Simulation summary

A hafnium–oxygen divacancy in ordered Hf$_{0.5}$Zr$_{0.5}$O$_{2}$ (Pc) (polar orthorhombic phase, Hf and Zr in alternate (001) planes, charge -1, spin 1/2, on the O site with 2 Hf and 1 Zr at a mean 2.11 Å, about C1 symmetry, nucleus: Hf with 8 O at 2.05 to 2.70 Å, 2.7 Å from the atom with the most spin) was studied in DD-PBE0 on HSE06 geometries (remark: this charge is never the stable one; the isotropic part lacks core polarization), where its isotropic ¹⁷⁷Hf hyperfine coupling a equals -8.16 MHz and its axial ¹⁷⁷Hf hyperfine coupling b (A∥ = a + 2b) equals -0.39 MHz.
Within PBEsol on HSE06 geometries, a complex of Mg replacing Hf and N replacing O in monoclinic HfO$_{2}$ (P2$_{1}$/c) (charge +2, spin 1/2, on the O site with 3 Hf at a mean 2.08 Å, about C1 symmetry, nucleus: Hf with 6 O at 2.00 to 2.26 Å and 1 N at 2.61 Å, 2.61 Å from the atom with the most spin) (remark: the isotropic part lacks core polarization) is found to have an isotropic ¹⁷⁷Hf hyperfine coupling a of -7.79 MHz and an axial ¹⁷⁷Hf hyperfine coupling b (A∥ = a + 2b) of 2.90 MHz.
Within r²SCAN on HSE06 geometries, B replacing Si in hafnon (HfSiO$_{4}$) (charge +1, spin 1, about C2v symmetry, nucleus: Hf with 8 O at 2.05 to 2.32 Å, 2.32 Å from the atom with the most spin, mean of 2 alike) (remark: a lower, rearranged state exists; the isotropic part lacks core polarization) is found to have an isotropic ¹⁷⁷Hf hyperfine coupling a of -5.57 MHz and an axial ¹⁷⁷Hf hyperfine coupling b (A∥ = a + 2b) of -0.35 MHz.